Simulation summary

Formula; Space group; Method; Remark; Result
hexagonal Sc2O2S(0001)/trigonal Mg3Nb6O11(0001) heterostructure; -; r2SCAN+rVV10 with HSE06 band edges; -; "valence offset (film less substrate) -2.60 eV; conduction offset (film less substrate) -0.539 eV"
Ge3Lu5(10-12) surface; P6_3/mcm, No. 193; r2SCAN; -; surface energy 1.31 J/m2
tetragonal SrTiN2(001) on a cubic CdS(100) substrate; -; r2SCAN+rVV10; -; "work of separation 0.888 J/m²; shortest distance across 2.23 Å; interface dipole -2.24 eV"
tetragonal ZnGeP2(110)/tetragonal CuInS2(110) heterostructure; -; r2SCAN+rVV10 with HSE06 band edges; -; "valence offset (film less substrate) 0.195 eV; conduction offset (film less substrate) 0.874 eV"
bcc Na(110) on an orthorhombic PdGe(101) substrate; -; r2SCAN+rVV10; -; "work of separation 1.47 J/m²; shortest distance across 2.82 Å; contact potential -1.98 eV"
Sc3Al on amorphous ZrO2; -; r2SCAN; "a learned potential made the glass; this method failed a lab check: effective work function on HfO₂"; effective work function 3.56 eV
Pm-3m YZn(110) on Pnma SrCO3(101); -; r2SCAN+rVV10; this method failed a lab check: work of separation; work of separation 0.797 J/m²
CsCl-type ThTe(110)/tetragonal ZnP2(001) interface; -; r2SCAN+rVV10 with HSE06 band edges; this method failed a lab check: a barrier's change between two metals on one substrate; "electron barrier 0.719 eV; hole barrier 1.41 eV"
Rh2SiY; P6_3/mmc, No. 194; r2SCAN; -; energy of formation -1.08 eV/atom
P21/m Ta2Se3(10-1) on P6/mmm YSi2(11-20); -; r2SCAN+rVV10; -; "work of separation 0.626 J/m²; shortest distance across 2.69 Å; contact potential 0.830 eV"
rhombohedral Sb(0001) on a rhombohedral RbLaS2(0001) substrate; -; r2SCAN+rVV10; -; "shortest distance across 3.88 Å; interface dipole 1.75 eV"
orthorhombic PtGe2(010) on a rhombohedral Ge4As2Te7(0001) substrate; -; r2SCAN+rVV10; this method failed a lab check: work of separation; work of separation 0.625 J/m²
P42/mnm TaO2(100) on R-3c Ga2O3(0001); -; r2SCAN+rVV10; -; "shortest distance across 1.95 Å; interface dipole 0.880 eV"
fcc Au(111)/cubic Rb3AuO(110) interface; -; r2SCAN+rVV10 with HSE06 band edges; this method failed a lab check: a barrier's change between two metals on one substrate; "electron barrier 0.641 eV; hole barrier 0.332 eV"
cubic V3Sn(100) on a hexagonal YGa2(0001) substrate, fit 2; -; r2SCAN+rVV10; -; "work of separation 2.89 J/m²; shortest distance across 2.52 Å; contact potential -0.602 eV"
a-ZrO2–W3Sb interface; -; r2SCAN; a learned potential made the glass; "work function of the parted electrode 4.38 eV; unrelaxed work of separation 0.589 J/m²"
Co6GaSn; P4/mmm, No. 123; r2SCAN; -; net moment 1.20 μB/atom
rock-salt TbAs(100)/cubic LaN(100) interface; -; r2SCAN+rVV10 with HSE06 band edges; "this method failed a lab check: a barrier's change between two metals on one substrate; 4f levels left out"; "electron barrier -0.164 eV; hole barrier 0.806 eV"
Zr5Ge3 contact on Si(001); -; r2SCAN with HSE06 band edges; -; "electron barrier 0.370 eV; hole barrier 0.749 eV"
cubic NiAl(110) on a cubic GaAs(110) substrate; -; r2SCAN+rVV10; this method failed a lab check: work of separation; work of separation 1.45 J/m²
cubic Ba2MgWO6(100) on a cubic CaS(100) substrate; -; r2SCAN+rVV10; -; "work of separation 1.56 J/m²; shortest distance across 2.46 Å; interface dipole -0.0218 eV"
InAlAs (68.75% In)/InAsP (56.25% P) heterojunction, (001) orientation, at the in-plane lattice constant of InP; -; HSE06 + spin-orbit coupling; -; "electron barrier from the first layer into the second -0.170 eV; hole barrier from the first layer into the second 0.0637 eV; calculated first layer's gap 1.00 eV; calculated second layer's gap 0.896 eV"
SiC(100) (F-43m)/cubic LaN(100) heterostructure; -; r2SCAN+rVV10 with HSE06 band edges; -; "valence offset (film less substrate) -0.536 eV; conduction offset (film less substrate) 1.05 eV"
orthorhombic Ag3PSe4(110)/orthorhombic TiP2S6(110) heterostructure; -; r2SCAN+rVV10 with HSE06 band edges; -; "valence offset (film less substrate) 1.29 eV; conduction offset (film less substrate) 0.289 eV"
Cd0.3125Mg0.6875S/In0.0625Al0.75Ga0.1875As0.8125P0.1875 on Ge(110); -; HSE06 + spin-orbit coupling; this method failed a lab check: barrier for electrons; electron barrier from the first layer into the second 0.242 eV
tetragonal K2HgO2(001) on a hexagonal ZnO(11-20) substrate; -; r2SCAN+rVV10; -; "work of separation 0.816 J/m²; shortest distance across 2.21 Å; interface dipole -4.71 eV"
fcc Pt(100) on a hexagonal Sc5Si3(10-10) substrate; -; r2SCAN+rVV10; -; "work of separation 5.31 J/m²; shortest distance across 2.35 Å; contact potential 2.69 eV"
bcc Na(110) on a hexagonal Nb4AlC3(0001) substrate; -; r2SCAN+rVV10; -; "work of separation 1.38 J/m²; shortest distance across 3.10 Å; contact potential -1.64 eV"
PtTeSe/PtSSe heterobilayer; -; r2SCAN+rVV10; -; "binding energy 15.3 meV/Å²; spacing 3.38 Å; interface dipole 0.119 eV"
rhombohedral NaYS2(10-14) on a tetragonal Ba4As2O(001) substrate; -; r2SCAN+rVV10; -; "work of separation 0.526 J/m²; shortest distance across 3.01 Å; interface dipole 0.915 eV"
Im-3m Mo(110) on Cmcm BaZnOS(110), fit 2; -; r2SCAN+rVV10 with HSE06 band edges; this method failed a lab check: a barrier's change between two metals on one substrate; "electron barrier 1.46 eV; hole barrier 1.92 eV"
a-HfO2–AlSb interface; -; r2SCAN with HSE06 band edges; "a learned potential made the glass; doubtful"; hole barrier 4.42 eV